crystal, system, functional, M_tot per cell [μ_B], largest local magnetic moment (spin contribution) [μ_B]
InSiTe3, "Ga replacing Si (Ga_Si) in a sheet, on 1 of 6 sublattice sites", SCAN+rVV10, 1, 0.053